When a vanadium substitutional on aluminum in α-alumina (space group R-3c) (q = -1, S = 3/2, approximately C3 symmetry) is calculated with PBEsol on HSE06 geometries, the total net spin on aluminum atoms is 0.07 electrons, the total net spin on oxygen atoms is 0.36 electrons and the total net spin on vanadium atoms is 2.57 electrons.